Computed values

* TiMo$_3$C$_2$N$_2$ in P$\bar{3}$m1, O substituting for C, 12.5% O-doped: optB88-vdW density of electronic states g(E) within roughly 0.4 eV on either side of the Fermi level 0.386 states/eV per atom
* Cu3Au5 in I4/mmm: PW91 density of electronic states g(E) within roughly 0.4 eV on either side of the Fermi level 0.276 states/eV per atom
* HfSiGe in F222: DFT-PBEsol density of electronic states g(E) within roughly 0.4 eV on either side of the Fermi level 0.314 states/eV per atom
* YAl$_2$Ge$_2$ in P$\bar{3}$m1, neutral vacancy on the Y sublattice, supercell of 30 atoms: DFT (LDA) density of electronic states g(E) within roughly 0.4 eV on either side of the Fermi level 0.250 states/eV per atom
* C15 ScNi$_2$, Ti substituting for Sc, substitution level 1/8: DFT (r2SCAN) density of electronic states g(E) within roughly 0.4 eV on either side of the Fermi level 0.836 states/eV per atom
* W4Co4B2AsP in Pm: DFT-PBE density of electronic states g(E) within roughly 0.4 eV on either side of the Fermi level 0.633 states/eV per atom
* LiRuZn$_2$ in Fm$\bar{3}$m: DFT-PBE density of electronic states g(E) within roughly 0.4 eV on either side of the Fermi level 0.529 states/eV per atom
* AuCu$_3$Sn$_4$ in C2/m: DFT (r2SCAN) density of electronic states g(E) within roughly 0.4 eV on either side of the Fermi level 0.314 states/eV per atom
* Ir$_5$Co$_3$Al$_8$ in Amm2: DFT (r2SCAN) density of electronic states g(E) within roughly 0.4 eV on either side of the Fermi level 0.275 states/eV per atom
* gray antimony (Sb): TPSS density of electronic states g(E) within roughly 0.4 eV on either side of the Fermi level 0.235 states/eV per atom
* Si$_2$CGe in Cm, neutral Si-on-C antisite, 32-atom supercell, +2% in-plane biaxial strain, (10$\bar{1}$0)-oriented in the ordered crystal's frame: DFT-PBE density of electronic states g(E) within roughly 0.4 eV on either side of the Fermi level 0.191 states/eV per atom
* SrPd5 in P6/mmm, La substituting for Sr, 16.7% La: DFT (r2SCAN) density of electronic states g(E) within roughly 0.4 eV on either side of the Fermi level 0.788 states/eV per atom